Simulation summary

With r²SCAN+D3(BJ)+SOC, we obtain for an isolated sheet of Ta$_{3}$TeI$_{7}$ in P6$_{3}$mc (2 monolayers) a calculated lowest direct bandgap of 0.198 eV.
With PBEsol, we obtain for Ni$_{2}$Co$_{3}$RuSi$_{4}$ in P2/m a calculated bandgap of 0.00 eV.
With HSE06, we obtain for Mg$_{9}$LaY$_{2}$ in R-3m an electronic DOS in a window of about ±0.4 eV centered on the Fermi energy of 0.694 states/eV per atom.
With OFR2, we obtain for the (10-11) face of Mg$_{4}$YCu$_{2}$ in R-3m (slab thickness = 12.2 Å) a work function φ of 3.66 eV.
Calculations on CaFe$_{4}$Sb$_{12}$ skutterudite with r²SCAN+rVV10 yield an electronic DOS in a window of about ±0.4 eV centered on the Fermi energy of 0.394 states/eV per atom, a spin polarization P close to the Fermi level of -80.64 % and a largest on-site spin moment of 0.878 μB.
Calculations on a neutral vacancy on the O sublattice (next to 1 Fe) in Ba$_{3}$ScFe$_{2}$O$_{9}$ in P-3m1 (pure-element reservoirs, 30-atom supercell) with PBEsol yield a formation energy of 2.07 eV.
Calculations on a Sn-for-Sb substitution in SbTe$_{5}$ in P2/m (sublattice concentration 1/4) with optB88-vdW yield an electronic DOS in a window of about ±0.4 eV centered on the Fermi energy of 0.456 states/eV per atom.
With LDA, we obtain for a Ge-for-In substitution (site 3 of 4) in In$_{4}$Al$_{4}$P$_{7}$As in Pm (sublattice concentration 1/8) (remark: doubtful: it includes the strain energy of another functional's geometry) an energy of substitution of 1.01 eV.